Computed values

We ran transition-state theory on ωB97M-V//r2SCAN+rVV10 on the reaction O-H* + SiMe3(OMe) → O-SiMe3* + MeOH (SiMe3(OMe) = methoxytrimethylsilane) on methylated amorphous SiO2 (a model of SiOCH), with 2.8 Si-CH3 and 1.4 OH per nm² (1.45 nm² cell, gas at 10 Pa) (remark: not checked against measurements; one patch of a glass that a learned potential made; the slab may have a lower form) and found that its Arrhenius activation energy for desorption of the gaseous product at 250 °C is 0.36 eV and its lg(k_des/s⁻¹) for gaseous product desorption, T = 250 °C is 12.4.
When the reaction Ru(C6H6)(chd·H)* + H2 → Ru(chd·H)(H2)* + C6H6 (with the co-reactant's H-H bond parted) on amorphous Si3N4 with 4.3 NH2 and 4.3 NH per nm², carrying the product of N-H* + Ru(C6H6)(chd) → N-Ru(C6H6)(chd·H)* (1.16 nm² cell, gas at 10 Pa) is calculated with transition-state theory on ωB97M-V//r2SCAN+rVV10 (remark: not checked against measurements; its edge-sharing tetrahedra may be unusually reactive; one patch of a glass that a learned potential made; the precursor's own reaction is doubtful; the slab has a lower form), the Arrhenius activation energy for desorption of the gaseous product at 250 °C is 0.94 eV and the lg(k_des/s⁻¹) for gaseous product desorption, T = 250 °C is 7.2.